Calculated properties

The (101) surface of Ta5Nb2 (I4/mmm) (9.7 Å film) was studied in PBEsol, where its D(E) averaged from about 0.2 eV below to about 0.2 eV above EF equals 1.068 states/eV per atom. Ru2CoAl2(001) (I4/mmm, no. 139) (d_slab = 14.0 Å) was studied in HISS, where its D(E) averaged from about 0.2 eV below to about 0.2 eV above EF equals 0.243 states/eV per atom, its spin polarization near EF equals 10.62 % and its maximum atom-resolved spin moment equals 2.424 μ_B. Within PBEsol, the (11-20) surface of Cr2GaC (R-3m) (4.3 Å film) is found to have a D(E) averaged from about 0.2 eV below to about 0.2 eV above EF of 0.927 states/eV per atom and a spin polarization near EF of 29.57 %. Within r2SCAN, CsPrS2 (R-3m, no. 166) (remark: doubtful: the cell isn't fully relaxed) is found to have a D(E) averaged from about 0.2 eV below to about 0.2 eV above EF of 1.539 states/eV per atom, a mean Fermi velocity ⟨vF⟩ of 0.456 10⁵ m/s, a spin polarization near EF of 100 % and a maximum atom-resolved spin moment of 1.898 μ_B. HfGaAl(001) (P4/nmm, no. 129) (d_slab = 7.0 Å) was studied in r2SCAN, where its D(E) averaged from about 0.2 eV below to about 0.2 eV above EF equals 0.816 states/eV per atom. Ni2AuCuSn4 (P-3m1, no. 164) was studied in r2SCAN+rVV10, where its D(E) averaged from about 0.2 eV below to about 0.2 eV above EF equals 0.403 states/eV per atom. Within optB88-vdW, HfZr3Nb(010) (P-1, no. 2) (d_slab = 21.0 Å) is found to have a D(E) averaged from about 0.2 eV below to about 0.2 eV above EF of 1.327 states/eV per atom. Within HSE06, a sheet of RhMn3Te8 (R-3m) (2 layers) is found to have a D(E) averaged from about 0.2 eV below to about 0.2 eV above EF of 0.298 states/eV per atom, a spin polarization near EF of 53.23 % and a maximum atom-resolved spin moment of 3.922 μ_B. Within vdW-DF3-opt2, a slab cut parallel to the (10-10) plane of La6In2Sb (~8 Å thick, indexed on the ordered crystal's axes, outermost In replaced by Ga) (remark: doubtful) is found to have a D(E) averaged from about 0.2 eV below to about 0.2 eV above EF of 1.457 states/eV per atom. SrCoSi(100) (P4/nmm, no. 129) (d_slab = 9.7 Å) was studied in HSEsol, where its D(E) averaged from about 0.2 eV below to about 0.2 eV above EF equals 0.535 states/eV per atom. Within PBEsol, SrLaAg2Ge2(11-20) (P-3m1, no. 164) (d_slab = 9.1 Å) is found to have a D(E) averaged from about 0.2 eV below to about 0.2 eV above EF of 0.676 states/eV per atom. BaLaBi (I4/mmm, no. 139) was studied in PBEsol, where its D(E) averaged from about 0.2 eV below to about 0.2 eV above EF equals 1.284 states/eV per atom, its Hill shear modulus equals 14.22 GPa, its VRH Young's modulus equals 37.28 GPa, its stiffness matrix element C11 equals 50.61 GPa, its stiffness matrix element C12 equals 17.00 GPa and its stiffness matrix element C13 equals 26.93 GPa.